DFT results

Within MACE-MPA-0+D3(BJ) (machine-learned potential), bismuth gallium oxide (BiGaO3) (#12) is found to have a formation energy from the elements of -1.63 eV atom⁻¹.
Sr3CaPd4In2 intermetallic (#1) was studied in LDA, where its calculated band gap Eg equals 0.00 eV.
Within PBEsol, a titanium dopant on a zirconium site (TiZr) in Zr2CS MAX phase (sublattice concentration 1/16) is found to have an energy of substitution of 0.53 eV.
titanium niobium germanide (TiNbGe2) (#38) was studied in PBE, where its N(E) within ~0.4 eV of EF equals 0.644 states/eV per atom.
The (010) surface of Y2O3 (Pbcn) (5.8 Å film) was studied in rSCAN (remark: doubtful: it includes the strain energy of another functional's geometry), where its surface formation energy equals 1.56 J m-2. In experiments on Y2O3 (cubic, Ia-3), the mean surface energy is 1.66 J/m² (surface enthalpy).
The (010) surface plane of lead hafnium sulfide (PbHfS3) (#62) (t_film = 5.7 Å) was studied in PBEsol, where its E_vac − E_CBM equals 4.16 eV.
A sheet of GaS (P63mc) (3 layers) was studied in LDA, where its E_vac − E_CBM equals 4.22 eV.
The (001) surface plane of AuIn4 intermetallic (#68) (t_film = 9.6 Å) was studied in PBEsol, where its surface formation energy equals 0.70 J m-2.